Within r2SCAN+rVV10, Y₄AsTe₂S (space group P2/m) is found to have a second-order elastic constant C44 of 63.5 GPa, a second-order elastic constant C55 of 63.0 GPa, a second-order elastic constant C66 of 49.5 GPa, a second-order elastic constant C15 of -24.2 GPa, a second-order elastic constant C25 of 24.1 GPa and a second-order elastic constant C35 of 0.0 GPa. Within r²SCAN, Ti₄MoRh₃ (space group I4/mmm) is found to have an optical dielectric constant (real part, 633 nm) of 9.2 and an imaginary permittivity ε″ at 633 nm of 32. Ba₂PtBi₆ (space group P3̄m1) was studied in r2SCAN+rVV10 (remark: metallic, and in good metals electrons carry most of the heat), where its B/G equals 6.65, its vl equals 2.41 km/s, its transverse sound velocity equals 0.85 km/s, its vm equals 0.97 km/s, its characteristic Debye temperature Θ equals 91 K and its κph,min equals 0.23 W m⁻¹ K⁻¹. Within r2SCAN+rVV10, LiTlReCl6 (space group P-31c) is found to have an energy above the convex hull of 37 meV per atom, an atomization energy per atom of 3.47 eV per atom, a D_calc of 4.18 g/cm^3 and a formation energy with SOC of -1.236 eV per atom. Within r²SCAN, Ca₂Rh₅InAs₂ (space group P4/mbm) is found to have a volume-normalised absorption cross-section of a small spherical particle in water over 400–700 nm of 19 μm²/μm³ and a volume-normalised absorption cross-section of a small spherical particle in water over 700–1350 nm of 4.9 μm²/μm³. KAgNpTe₃ (space group Cmcm) was studied in r2SCAN+rVV10, where its conduction-band density-of-states effective mass equals 10 m0, its conduction-band effective DOS at 300 K equals 8.1e+20 cm^-3, its energy offset of the next same-spin conduction band equals 0.00 eV, its hole mass equals 1.7 m0, its mh* (DOS) equals 4.4 m0 and its NV (300 K) equals 2.3e+20 cm^-3. ScMgZn6 (space group Amm2) was studied in r²SCAN, where its nearest-neighbour spacing d(Zn–Zn) equals 2.59 Å, its Sc–Zn nearest-neighbor distance equals 2.79 Å and its Mg–Zn nearest-neighbor distance equals 2.80 Å. CuAu₄Al₃ (space group I4/mmm) was studied in r²SCAN, where its occupation n_3d per Cu atom equals 9.8, its DOS-weighted average of E − EF over occupied Cu 3d states equals -3.01 eV, its occupation n_5d per Au atom equals 9.6, its DOS-weighted average of E − EF over occupied Au 5d states equals -5.91 eV, its occupation n_3p per Al atom equals 2.5 and its DOS-weighted average of E − EF over occupied Al 3p states equals -4.95 eV. AlF₃ (space group Cmmm) was studied in r²SCAN, where its occupation n_3p per Al atom equals 0.5, its band center ε_3p − E_VBM of occupied Al states equals -3.57 eV, its occupation n_2p per F atom equals 5.7 and its band center ε_2p − E_VBM of occupied F states equals -2.07 eV. Within r2SCAN shifted to the HSE06 gap, SnW₂O₈ (space group P2/c) is found to have a long-wavelength limit of the optical refractive index n∞ of 2.14, an ion-clamped dielectric constant of 4.58, a n at 589 nm of 2.20, a long-wavelength birefringence of 0.055, a birefringence at a wavelength of 589 nm of 0.059 and an Abbe's number of 27. Within r²SCAN, Ba2NiPdN (space group P4/mmm) is found to have a mean imaginary dielectric constant ε₂ due to interband transitions at wavelengths of 800 to 2500 nm of 13. BiMgRuO₆ (space group P3̄1c) was studied in r²SCAN, where its mh* (ab plane) equals 1.8 m0 and its hole effective mass along [001] equals 5.9 m0.